DFT (PBEsol) gives MgPd2Sn2 (space group P-3m1) a phonon contribution to the resistivity at T = 300 K along the best-conducting axis of 8.08 μΩ cm, an electrical resistivity anisotropy ratio (max/min) of 1.73, an electron-phonon resistivity at 77 K in the Ziman approximation of 2.15 μΩ cm, a temperature coefficient of the phonon-limited resistivity at 300 K of 0.35 % per K, a τ_Drude(300 K) of 19.1 fs and a plasma frequency (PBEsol) of 4.77 eV. r²SCAN+rVV10 gives ThCuBi (space group P6₃/mmc, #194) a volume of 24.3 Å3/atom. DFT (PBEsol) gives SrMgIn₈ (space group P4/m, #83) a formation energy from the elements of -0.15 eV atom⁻¹. r²SCAN+rVV10 predicts that Ag₅HgSbO₆ (space group P3̄1c, #163) has a formation energy from the elements of -0.63 eV atom⁻¹. r2SCAN meta-GGA predicts that Cs₂Mg₂W₃O₁₂ (space group P2₁3, #198) has a net spin moment of 0.00 μB/atom. r2SCAN meta-GGA gives LaNbO4 (space group Cmc21) a net spin moment of 0.00 μB/atom. r2SCAN meta-GGA gives Sr2ZnSi2O7 (space group P-421m) a formation energy from the elements of -3.02 eV atom⁻¹. DD-r²SCANH gives K2TiS3 (space group Cmcm) a theoretical band gap of 2.68 eV. r2SCAN meta-GGA gives Na₂TlIrF₆ (space group R3, #146) a volume of 14.7 Å3/atom. r2SCAN meta-GGA predicts that La₂O₂Te (lanthanum oxytelluride) (space group I4/mmm, #139) has a density of 6.47 g/cc, an energy relative to competing phases of -220 meV atom⁻¹ and an E_coh of 6.46 eV atom⁻¹. G₀W₀@r²SCAN, before the exciton predicts that Ba₂AgF₇ (space group C2/m, #12) has a one-shot GW bandgap before subtracting the exciton binding energy of 4.30 eV. r²SCAN+rVV10 gives MnAlSi (space group Fdd2, #43) a site magnetic moment (max.) of 1.63 Bohr magnetons, a saturation magnetisation μ_0M_s of 0.00 T and a min(E_non-FM) − EFM of -253 meV per magnetic atom.